First-principles data

Calculations on eta-Ti4Ni2O with r2SCAN yield a ρ of 6.01 g/cm3, an energy relative to competing phases of -66 meV/atom, a cohesive energy E_c of 5.56 eV/atom and a D(E_F) of 0.64 per eV per atom.